Computed values

Compound; Space group; System; Method; Remark; Result
adsorbed Al monomer at a type-B step (triangular microfacet) on Ag(111); -; -; RPBE; "the same calculation in r2SCAN+rVV10 missed its lab check on barriers; the adatom is metastable, as it's lower once it enters or rearranges the surface"; "hop barrier on the terrace at the top of the step 0.024 eV; step-edge diffusion barrier (hopping along the step's foot) 0.220 eV; E_a for step descent by hopping (initial state at the upper step edge) 0.335 eV; Ehrlich–Schwöbel barrier via hopping (saddle-point energy at the step minus that on the terrace) 0.311 eV; exchange barrier for interlayer transport down the step, measured from the upper-edge site 0.010 eV; ES barrier for descent by exchange, E_saddle(step) − E_saddle(terrace) -0.014 eV"
polar o-ZrO2 co-doped on the cation sublattice with Ge (6.25%) and Sn (6.25%); -; zero external stress, one Zr28Ge2Sn2O64 SQS supercell, one domain, index 1 for the long axis and 3 for the polar axis, pointing along P relative to fluorite; HSE; "not checked against measurements; the polar phase is strongly distorted"; "C11 190 GPa; C22 365 GPa; C33 357 GPa; C23 125 GPa; C13 33 GPa; C12 83 GPa"
Rh diffusion in bulk hcp Ru; -; -; r²SCAN; this method missed its lab check; "energy difference between substitutional Rh and the most stable state of Rh there 0.00 eV; energy difference between the substitutional Rh–vacancy pair on Ru sites and the most stable state of Rh there 2.76 eV"
bare GaAs(110); -; band of the symmetric C-H stretch of CH3 bonded to N (2 modes per cell) at the reacting site after the step SiMe3(NMe2) → SiMe3* + NMe2*, 1.4 nm² cell; r2SCAN+rVV10; the product may have lower forms; "average length of the stretching bonds 1.102 Å; longitudinal Cartesian force constant between the bonded atoms 26.9 eV/Å²"
monoclinic HfO2; -; O_i–H_i pair, total magnetization (μB): 1 for q = +2, 0 for q = +1, metastable minimum for q = +1; r²SCAN; "the pair isn't bound at some charges; one vibration describes it poorly; one charge is only metastable; from an extrapolated curve; such values missed their lab check"; Huang–Rhys factor in charge state +2, starting from the geometry of charge state +1 37
monoclinic ZrO2; P21/c; F on O's site next to Sr on Zr's site, charge 0, spin 1/2, on the O site with 3 Zr at a mean 2.09 Å, about C1 symmetry, nucleus: Zr with 7 O at 1.99 to 2.37 Å, 2.12 Å from the atom with the most spin; HSE; this charge is never the stable one; "e²qQ/h (⁹¹Zr) -44.7 MHz; quadrupole asymmetry parameter 0.05; Voronoi spin population of the atom -0.014 electrons; l = 0 projected spin population in the atom's PAW sphere -0.003 electrons; N_d↑ − N_d↓ in the atom's PAW sphere -0.011 electrons"
gas-phase dissociation NiMe2(tmeda) → NiMe(tmeda) + CH3; -; tmeda: tetramethylethylenediamine; PBE0-D3(BJ)//ωB97X-D3(BJ); not checked against measurements; 0 K bond dissociation energy 1.83 eV
W; Im-3m; isolated 1.12 nm thick (110) slab, 5 atomic layers thick, top surface covered by an ordered oxygen overlayer at 7 atoms nm⁻², T = 300 K, current ∥ [001]; PBEsol on rescaled r2SCAN geometries; not checked against measurements; "ballistic conductance per unit width at E − E_F = -0.2 eV 11.7 G₀/nm; ballistic conductance per unit width at E − E_F = -0.1 eV 11.3 G₀/nm; ballistic conductance per unit width at E − E_F = +0.1 eV 12.4 G₀/nm; ballistic conductance per unit width at E − E_F = +0.2 eV 11.9 G₀/nm"
OH-terminated anatase TiO2(001) (4.7 terminal OH nm⁻²); -; adsorbed product of the step O-H* + TiF4 → O-TiF3* + HF, adsorbate coverage of 0.78 per nm²; r2SCAN on r2SCAN+rVV10 geometries; "the real surface's full reconstruction is left out; the product may have lower forms"; vacuum level (VL) shift due to the adsorbate, referenced to the adsorbate-free surface 0.70 eV
unmodified AlN (10-10) surface; -; ordered monolayer of the carboxylic acid C7HF5O2 (R-COOH → RCOO* + H*, R = pentafluorophenyl, H* on a surface anion), surface density 4.32 molecules per nm², 2 in each cell; BEEF-vdW on rev-vdW-DF2 geometries; "this kind of calculation missed its lab check; such changes were mostly too negative"; ΔWF upon coating (vacuum-level offset, band bending not included) 0.53 eV
elementary step Mo(OH)Cl4(ads) + H(ads) → MoCl4(ads) + H2O(ads) on the Si-terminated (110) surface of Mo5Si3; -; -; rev-vdW-DF2; "this method missed its lab check; the barrier may be far too high, as the path may not begin at the reactant's lowest pose; only an estimate, as no saddle converged; further bonds break past the saddle"; barrier height from the separately adsorbed reactants 1.83 eV
aqueous Hf–O cleavage reaction between NH2OH (reacting at its O site) and Hf(OH)3-OHf(OH)3 (a molecular model of HfO2); -; 3 additional explicit water molecules, 1 M etchant, pathway in which the metal first binds the incoming group; ωB97M-V/SMD//B3LYP-D4; "this method missed its lab check; the change with temperature is unreliable; the metal has fewer neighbors than in many solids, so may react far more easily than its film; the metal may hold too few waters; ωB97M-V's barriers on metals are below measured ones; forms with a further bridge, which can be much lower, were left out"; "ΔG‡ at 80 °C (maximum rise in G from the reactants or any prior minimum) 56.6 kJ/mol; log₁₀(k_TST/s⁻¹) per bond (80 °C, [etchant] = 1 M) 4.5"
cyclo[CH(SiI3)CHCHCHCH] adsorbed on Si-terminated HfSi(210) (axes b < c < a); -; -; rev-vdW-DF2; -; "ΔE_ZPE,ads -0.02 eV; Bader charge on the adsorbate (net) -0.94 e; adsorption-induced work function change at a coverage of one adsorbate per 1.07 nm² 0.07 eV; highest harmonic vibrational frequency of the adsorbate 3132 cm-1"
gas-phase reaction InMe2(CF3) → InMe2 + CF3; -; -; a collision-limit estimate on CCSD(T)//PBE0-D3(BJ); not checked against measurements; "upper-limit estimate of log10(k_∞ / s⁻¹) at T = 200 °C -11.6; upper-limit estimate of log10(k_∞ / s⁻¹) at T = 300 °C -6.4; upper-limit estimate of log10(k_∞ / s⁻¹) at T = 400 °C -2.7"
PdSi; Pnma; MnP-type, b < a < c, uniaxial tension along [010], all other stress components relaxed; GGA-PBEsol; "the same calculation in r2SCAN missed its lab check; in r2SCAN an instability sets in before the peak"; tensile σ_ideal (first true-stress peak) 13.3 GPa
amorphous phase of In-Ga-Zn-O with 5:1:6 cation stoichiometry; -; "H atom (of a hydroxyl; nearest O at 0.968 and 2.08 Å; its O has Zn at 2.11 Å (which has 5 O), In at 2.15 Å (5 O)) at interstitial H (charge -1; as a hydroxyl; nearest metals In at 2.7 Å, Zn at 2.7 Å, Ga at 2.8 Å, Zn at 2.8 Å and Zn at 3.3 Å)"; LAK on r2SCAN geometries; "such values missed their lab check, which had only other elements; a learned potential made the glass; it may ionize in a larger cell; metals trap two of the electrons, and in HSE06 such forms are almost never as stable as charge +1"; "²H NMR quadrupolar coupling parameter C_Q 0.287 MHz; η (EFG) 0.02"